First-principles data

crystal	space group	case	theory	density of electronic states g(E) within roughly 0.2 eV on either side of the Fermi level [states/eV per atom]
tetragonal V4NbC5	I4/mmm	using the Ta4NbC5 cell parameters	DFT-LDA	0.739